Simulation summary

According to DFT (r2SCAN), Hf3MoRe5 (space group P-3m1) has a shear modulus G of 56 GPa and an E of 156 GPa.
According to r2SCAN+rVV10, Tl3CsCl4 (space group No. 229) has a formation energy from the elements of -1.5 eV per atom.
At the DFT (PBE) level, Co4Th3Si4 (space group No. 71) shows a volume per atom of 18 Å^3/atom.
At the DFT (r2SCAN) level, Ru2LaP2 (space group No. 139) (non-spin-polarized) shows a shear modulus G of 69 GPa and an E of 174 GPa.
At the DFT (PBE) level, SrTcO4 (space group I41/a) shows a max. atomic moment of 0.38 μ_B, a μ_0M_s of 0.00 T, an abs((N_↑ − N_↓)/(N_↑ + N_↓)) at EF of 0.0 % and a magnetic energy difference ΔE = E_other − EFM (lowest-energy other order) of -6 meV per magnetic atom.
When TaBiO4 (phase not stated) is measured, the density is 9.149 g/cm³ (from XRD lattice parameters). According to DFT (r2SCAN), TaBiO4 (space group No. 4) has a volumetric mass density of 10.23 g cm⁻³, a signed distance to the hull of all other phases (positive above) of 96 meV per atom and a crystal binding energy relative to isolated atoms of 5.90 eV per atom.
According to DFT (r2SCAN), Ni3CoH (space group No. 221) has a max. atomic moment of 2.23 μ_B, a μ_0M_s of 0.00 T, an abs((N_↑ − N_↓)/(N_↑ + N_↓)) at EF of 0.0 % and a magnetic energy difference ΔE = E_other − EFM (lowest-energy other order) of -27 meV per magnetic atom.
According to DFT (r2SCAN), Ga3Sc3Fe2S12 (space group No. 173) has a formation energy from the elements of -1.2 eV per atom.
At the hybrid DFT (HSE06) level, RbCoO2 (space group I-42d) shows a volume per atom of 16 Å^3/atom.
According to DFT (r2SCAN), Os2WTe3 (space group P4/mmm) has a net magnetization of 0.2 μ_B/atom.
At the r2SCAN+rVV10 level, Ag4AuSbTe4 (space group Cmc21) shows a volume per atom of 27 Å^3/atom.
At the DFT (r2SCAN) level, TiAlGe (space group I41/amd) shows a volume per atom of 16 Å^3/atom.
At the PBEsol, harmonic level, BaMg2As2 (space group I4/mmm) (element: Ba) shows a Ba RMS thermal displacement per Cartesian direction at 298 K from PBEsol of 0.135 angstrom.
At the r2SCAN+U level, VFeSiO5 (space group No. 15) shows a volume per atom of 11 Å^3/atom.
According to DFT (r2SCAN), RuLiAs (space group No. 129) has a net magnetization of 0.0 μ_B/atom.
At the DFT (r2SCAN) level, AgCsCl2 (space group No. 67) shows a net magnetization of 0.0 μ_B/atom.